Simulation summary

At the DFT (r2SCAN) level, the Mg-doped (11-22)[1-100] symmetric tilt GB in hcp Ru (one solute atom per 0.95 nm²) (remark: this method missed its lab check) shows a segregation energy at the most stable site, relative to a substitutional site in bulk Ru (negative = favorable segregation) of -0.48 eV.